DFT results

| crystal | space group | method | result |
|---|---|---|---|
| CoNiCa<sub>2</sub>N<sub>2</sub> | P4<sub>2</sub>/mnm, tetragonal | r2SCAN | EFG tensor eigenvalue V<sub>zz</sub> for Ca -2.53 ×10²¹ V/m²; electric field gradient asymmetry η at the calcium nucleus 0.00; magnitude of e²qQ/h at the Ca site 2.50 MHz; highest pure quadrupole resonance frequency of calcium 0.535 MHz; EFG tensor eigenvalue V<sub>zz</sub> for Ni -3.12 ×10²¹ V/m²; electric field gradient asymmetry η at the nickel nucleus 0.35 |
| Ga<sub>3</sub>Ag<sub>2</sub>Y<sub>3</sub> | Cmcm, orthorhombic | r2SCAN | mean Bader charge on yttrium atoms 1.64 e; mean Bader charge on silver atoms -1.06 e; mean Bader charge on gallium atoms -0.93 e |